{"formula": "SiO2", "sg": "R-3m", "case": "gap: G0W0", "xc": "G0W0@r2SCAN", "theoretical lowest direct QP bandgap (G0W0, before subtracting the exciton binding energy) [eV]": 9.17}